Calculated properties

## orthorhombic Th₃ON₃Br (Cmcm)
r2SCAN+rVV10 results
total magnetic moment per atom: 0.0 Bohr magnetons per atom

## MgSnN2 (I41/amd)
r2SCAN meta-GGA results
total magnetic moment per atom: 0.0 Bohr magnetons per atom

## tetragonal RbMnO₄ (rubidium permanganate) (I4₁/a)
GGA-PBE results
total magnetic moment per atom: 0.0 Bohr magnetons per atom

## Ir3Ge7-type molybdenum antimonide
r2SCAN+D4 results
total magnetic moment per atom: 0.0 Bohr magnetons per atom